DFT results

PBEsol predicts that Cs4Cl3Br (I4/mmm) (remark: doubtful) has a hole effective mass mh* harmonically averaged over directions of 1.417 m_0. PBEsol+DMFT gives the (111) facet of Ni6Zn2N (Fm-3m) (d_slab = 12.5 Å) a long-time d-shell moment in the paramagnet (maximum over sites) of 0.156 Bohr magnetons, a maximum short-time (τ = 0) d-shell moment of 1.035 Bohr magnetons and a quasiparticle mass renormalisation of 1.583. r2SCAN gives the (001) facet of Ni4CuSe8 (F-43m) (d_slab = 9.9 Å) a DOS within ~0.2 eV of EF of 0.498 states/eV per atom. r2SCAN gives Ga2GeO5 (C2/c) an avg. distance from Ga to its 6 NNs of 1.993 Å. PBEsol predicts that Hf5Zr3In2Bi2 (Imm2) has a theoretical energy gap of 0.0 eV. r2SCAN predicts that the (10-10) surface of Sc2ZrAl6 (P6/mmm) (13.3 Å film) has a specific surface energy of 1.4 J/m2. HSEsol gives the (010) facet of Rb2Au2SeTe (Amm2) (d_slab = 3.5 Å) (remark: doubtful: the cells may differ in a second way, such as a distortion that only some of them made, so their differences needn't come from the stated change) a theoretical smallest direct gap of 2.190 eV. MGGAC predicts that Nb2Rh3Ni3 (Pmmm) has a DOS within ~0.4 eV of EF of 0.597 states/eV per atom. PBEsol gives a (001) film of Lu2ZrO5 (about 11 Å thick (on the ordered crystal's own axes)) an electron affinity χ of 1.4 eV. PBEsol predicts that the (11-20) facet of FeCo4Ni2 (R3m) (d_slab = 6.1 Å) has an average nearest-neighbor distance of 2.359 Å, a slab thickness between the outermost nuclei of 5.014 Å and a shortest interatomic distance of 2.318 Å. r2SCAN gives W_Zr (site 1 of 2) in HfZr2TiN4 (P4mm) (substituted fraction x = 1/8) a substitution energy E_sub of 3.8 eV. r2SCAN+SOC gives Sb_Nb in Nb2C (P-3m1) (substituted fraction x = 1/18) a DOS within ~0.4 eV of EF of 0.353 states/eV per atom. vdW-DF3-opt1 predicts that a (11-20)-oriented slab of LaYCu2Si2 (thickness: approx. 8 Å, indexing: ordered cell) has a work function Φ of 3.8 eV. HISS predicts that W_Sc (12-fold site) in Sc4PdIn3 (P4/mmm) (6.25% W substitution) has a DOS within ~0.4 eV of EF of 0.506 states/eV per atom. r2SCAN+D3(BJ)-ATM gives In5Ga3Te4Se4 (Cm) a hole effective mass mh* harmonically averaged over directions of 0.345 m_0. LDA gives the (010) facet of ScPtGa (Pnma) (d_slab = 8.7 Å) (remark: doubtful: it includes the strain energy of another functional's geometry) a specific surface energy of 1.9 J/m2. LDA gives the (001) surface of NbNi2 (I4/mmm) (7.8 Å film) (remark: doubtful: it includes the strain energy of another functional's geometry) a specific surface energy of 2.8 J/m2. MACE-MPA-0 (machine-learned potential) gives Co_Cu in CaMg2Cu2 (I4/mmm) (substituted fraction x = 1/10) a substitution energy E_sub of 0.8 eV. HSE06 gives YCu2Zn (Pnma) a DOS within ~0.4 eV of EF of 0.404 states/eV per atom. HISS predicts that a neutral La interstitial in SrLaAg10 (Pmmm) (24-atom cell) has a DOS within ~0.4 eV of EF of 0.463 states/eV per atom. PBEsol gives the (10-10) facet of Sc3Rh4Cu (R-3m) (d_slab = 3.8 Å) a specific surface energy of 2.0 J/m2. HSE06 predicts that S substituting for Br in Zn2PBr (P-4m2) (1 in 8) has a theoretical maximum gap around the Fermi energy of 2.255 eV and a theoretical E_LUMO − E_HOMO of 0.000 eV. r2SCAN predicts that TiW3O8 (P2) has an avg. distance from W to its 6 NNs of 2.016 Å and an avg. distance from Ti to its 6 NNs of 2.005 Å. r2SCAN predicts that BaPdGa (P213) has a heat of formation of -0.7 eV per atom.